First-principles data

We ran DFT (PBEsol) on a neutral S vacancy (site 3 of 4) in TlCr5S8 (space group C2/m) (28-atom cell) (remark: not the ground state; doubtful: it relaxed to a cell whose proportions differ from the given one's by over 8%) and found that its total magnetic moment per cell is 30.39 μB and its highest spin magnetic moment among all atomic sites is 2.912 μB. We ran MGGAC on a neutral Ga monovacancy (VGa) in Ga2TaSbO8 (space group Cmmm) (supercell of 24 atoms) and found that its total magnetic moment per cell is 3 μB and its highest spin magnetic moment among all atomic sites is 0.732 μB. When a substitutional Cd impurity at the Tl site (CdTl) in Na2AgTlCl6 (space group R3) (1-in-4 replacement) is calculated with AM05 (remark: doubtful), the total magnetic moment per cell is 0.002 μB and the highest spin magnetic moment among all atomic sites is 0.000 μB. When a substitutional Sn impurity at the Sb site (SnSb) (next to 3 Ba and 6 K) in KBaSb (space group P31m) (1-in-18 replacement) is calculated with DFT (PBEsol), the total magnetic moment per cell is 1 μB and the highest spin magnetic moment among all atomic sites is 0.441 μB. We ran r²SCAN+rVV10 on a neutral F monovacancy (VF) (3-fold site) in Ba2CuF6 (space group Cmce) (supercell of 36 atoms) and found that its total magnetic moment per cell is 3 μB and its highest spin magnetic moment among all atomic sites is 0.696 μB. When O substituting for F in KAgF4 (space group I4/mcm) (12.5% O) is calculated with DFT-LDA, the total magnetic moment per cell is 1 μB and the highest spin magnetic moment among all atomic sites is 0.755 μB. We ran DFT (PBEsol) on a neutral Al monovacancy (VAl) (site 4 of 4) in InGaAl4P6 (space group P3m1) (supercell of 48 atoms) (remark: doubtful: the moment doesn't fit the electron count, so bands are partly filled on this k-mesh) and found that its total magnetic moment per cell is 1.212 μB and its highest spin magnetic moment among all atomic sites is 0.299 μB. We ran vdW-DF-cx on a substitutional Re impurity at the Ta site (ReTa) in Ba2LaTaO6 (space group R-3) (1-in-4 replacement) and found that its total magnetic moment per cell is 2 μB and its highest spin magnetic moment among all atomic sites is 1.241 μB. We ran vdW-DF-cx+U on a substitutional Fe impurity at the Mo site (FeMo) in layered hexagonal MgMoN2 (1-in-8 replacement) (remark: doubtful: the moment doesn't fit the electron count, so bands are partly filled on this k-mesh) and found that its total magnetic moment per cell is 2.6 μB and its highest spin magnetic moment among all atomic sites is 3.533 μB. When a neutral Mg monovacancy (VMg) in MgCdZn2O4 (space group I-4) (supercell of 32 atoms) is calculated with r2SCAN meta-GGA, the total magnetic moment per cell is 2 μB and the highest spin magnetic moment among all atomic sites is 0.404 μB. When a substitutional Pd impurity at the Hg site (PdHg) in stannite-type Cu2HgGeS4 (1-in-4 replacement) is calculated with HSE06 hybrid DFT (remark: doubtful), the total magnetic moment per cell is 2 μB and the highest spin magnetic moment among all atomic sites is 0.776 μB. We ran DFT (PBEsol) on a substitutional Ge impurity at the Ga site (GeGa) in Ga2S3 (space group I41md) (1-in-16 replacement) and found that its total magnetic moment per cell is 1 μB and its highest spin magnetic moment among all atomic sites is 0.176 μB.